First-principles data

GaCoIrSc in No. 216, lanthanum-on-scandium substitution (La_Sc), 1 in 8 | HSE | density of states N(E) averaged over approximately E_F ± 0.4 eV 0.169 states/eV per atom
Sc₃PTe in No. 11, (010) face, 5.8 Å film | LDA | calculated bandgap 0.00 eV
Nb₂HfGe, (001)-oriented slab, about 8 Å thick (on the ordered crystal's own axes), with V for the outermost Nb | BEEF-vdW | density of states N(E) averaged over approximately E_F ± 0.2 eV 1.036 states/eV per atom
Mn3NiSe6 in R-3 | PBEsol+DMFT | largest long-lived d-shell local moment in the paramagnetic state 3.130 Bohr magnetons | maximum instantaneous local moment of a d shell 3.386 Bohr magnetons
Hg₃PbSe₄ in No. 121 | GGA-PBEsol | m_h* (harmonic average over directions) 0.855 m_0 | modulus of rigidity (Hill average) 4.63 GPa | Young's modulus (Voigt–Reuss–Hill average) 13.44 GPa | C11 52.40 GPa | C12 43.26 GPa | C13 42.06 GPa
CoZr₂S₄ in No. 8, (010) face, 5.4 Å film | HSE12s | net spin moment 0.24 Bohr magnetons per atom
Hf₂CSe in No. 160, molybdenum-on-hafnium substitution (Mo_Hf) (site 1 of 2), 1 in 14 | OFR2 | density of states N(E) averaged over approximately E_F ± 0.4 eV 0.252 states/eV per atom
PtHf₂S₃Se₃, 2D sheet | r²SCAN | IP 5.99 eV